{"compound": "amorphous InGaO_x (In/Ga = 1/5)", "system": "Ga atom (bonded to 4 O; 3.21 Å from the defect) at interstitial H (charge -1; as a hydroxyl; nearest metals Ga at 2.5 Å, Ga at 2.5 Å, Ga at 2.6 Å, Ga at 2.6 Å and Ga at 3.0 Å)", "method": "LAK on r2SCAN geometries", "remark": "such values missed their lab check; a learned potential made the glass; metals trap two of the electrons, and in HSE06 such forms are almost never as stable as charge +1", "⁷¹Ga quadrupole coupling C_Q (eQV_zz/h) [MHz]": -16.6}